According to GGA-PBE, Al3N6Sc2Y (No. 10) has a ΔH_f of -1.28 eV per atom. At the SevenNet-0+D3(BJ) (machine-learned potential) level, a nanosheet of O6Sn5Zn (No. 25) (1L nanosheet) shows a ΔH_f of -1.25 eV per atom. According to GGA-PBE, CdMg6O10Zn3 (No. 6) has a ΔH_f of -2.07 eV per atom. According to revPBE, CoFe2Ni (No. 123) (remark: doubtful: it includes the strain energy of another functional's geometry) has a ΔH_f of -0.02 eV per atom. At the MS2 level, Cd2S3TeZn2 (No. 156) (remark: doubtful: it includes the strain energy of another functional's geometry) shows a ΔH_f of -0.55 eV per atom. At the DFT-LDA level, Co4GeHfSi3Zr (No. 38) shows a ΔH_f of -0.81 eV per atom. At the MACE-MPA-0+D3(BJ) (machine-learned potential) level, rhombohedral BiI3 shows a ΔH_f of -0.84 eV per atom. As measured, BiI3 (R-3) has a formation enthalpy of -151 kJ/mol (298 K). At the PBEsol+D3(BJ) level, Cd4Mg2SeTe5 (No. 8) (remark: doubtful: it includes the strain energy of another functional's geometry) shows a ΔH_f of -0.46 eV per atom. According to MACE-MPA-0+D3(BJ) (machine-learned potential), TeSe (C2) (remark: doubtful: it relaxed to a cell whose proportions differ from the given one's by over 8%) has a ΔH_f of 0.00 eV per atom. At the SevenNet-0 (machine-learned potential) level, C6Li (No. 191) shows a ΔH_f of -0.11 eV per atom. At the PBEsol+D3(BJ) level, AlCsH6KNa (No. 216) shows a ΔH_f of -0.33 eV per atom. At the SevenNet-l3i5 (machine-learned potential) level, AlAs2In3P2 (No. 42) shows a ΔH_f of -0.33 eV per atom. According to PET-OMat-S+D3(BJ) (machine-learned potential), AsSbS3 (C2/m) has a ΔH_f of -0.26 eV per atom. According to WC, La3NbO7 (No. 63) (remark: doubtful: it includes the strain energy of another functional's geometry) has a ΔH_f of -3.42 eV per atom. At the r2SCAN+D3(BJ) level, Cd5O6Zn (No. 12) (remark: doubtful: it includes the strain energy of another functional's geometry) shows a ΔH_f of -1.30 eV per atom. At the PW91 level, CdHgSTe (Pmm2) shows a ΔH_f of -0.37 eV per atom.